First-principles data

Calculations on cubic TiPbO3 with r2SCAN+rVV10 yield a ΔE_f of -2.6 eV/atom. When TiPbO3 (distorted CaTiO3 type, P4mm) is measured, the formation enthalpy is -286.5 kcal/mol, or -2.485 eV/atom (298 K).
With rev-vdW-DF2, we obtain for monoclinic Pb5Ge3O8 [Cm] a ΔE_f of -1.2 eV/atom.